At the MACE-MPA-0 (machine-learned potential) level, NiAg7 (Fm-3m) shows an E_form of 0.10 eV/atom.
According to MACE-MPA-0 (machine-learned potential), Mn5Os (Amm2, #38) has a minimum optical phonon frequency ω_min at the Γ point (imaginary modes negative) of 97.04 1/cm.